DFT results

Ti2MoTl (P4/mmm) / r2SCAN meta-GGA / modulus of rigidity (G) 60 GPa / Young's modulus of elasticity 157 GPa
CsCl-type NiSi / r2SCAN meta-GGA / modulus of rigidity (G) 28 GPa / Young's modulus of elasticity 79 GPa; vs measured: NiSi (Pnma): Young's modulus 132 GPa (average for polycrystalline thin film)
(2-1-12)-oriented Ti6ON2 surface (No. 162) / r2SCAN meta-GGA / electron work function 3.12 eV
Tm2CuO4 (No. 14) / r²SCAN+U (remark: 4f levels left out) / computed E_gap 1.52 eV